With DFT-PBEsol, we obtain for monoclinic Li₂AgTaSeS₃ (Cm) (Cm chemical order, 50% hetero-pairs) an energy relative to the Cm order with 100% unlike pairs of 196.4 meV/atom.